* TaNbNiRh (P4mm): DFT (r2SCAN) unscreened plasma frequency 4.02 eV, Fermi velocity vF (rms) 4.21 ×10⁵ m/s, ρ·λ 13.7 ×10⁻¹⁶ Ω m², lowest Drude plasma frequency 3.35 eV, maximum plasma frequency 4.31 eV, resistivity scaling figure of merit ρλ for the best axis 11.8 ×10⁻¹⁶ Ω m²
* Sr₆RhAu (#12): r2SCAN+rVV10 C46 0.5 GPa